DFT results

formula	symmetry	theory	result	measured
Sc35FeSb18P18	P3m1	PBEsol	magnetization M 0.00 Bohr magnetons per atom	-
ZnTe	-	DD-r2SCANH with spin-orbit coupling	calculated electronic band gap 2.20 eV	band gap 2.3 eV (zincblende)